Computed values

transition-state theory with Eckart tunneling on ωB97M-V//ωB97X-D3(BJ) run on CuI + N2H4 → Cu(NH2)2I (gas phase, oxidative addition) (remark: this method missed its lab check on rates; spin-contaminated; part of the path wasn't followed, so the barrier may be higher; may be far slower at low pressure; the pair may be trapped as a complex) finished: log10 of the high-pressure-limit rate constant (cm³ molecule⁻¹ s⁻¹) at 100 °C = -18.7, log10 of the high-pressure-limit rate constant (cm³ molecule⁻¹ s⁻¹) at 200 °C = -17.6, log10 of the high-pressure-limit rate constant (cm³ molecule⁻¹ s⁻¹) at 300 °C = -16.8, log10 of the high-pressure-limit rate constant (cm³ molecule⁻¹ s⁻¹) at 400 °C = -16.3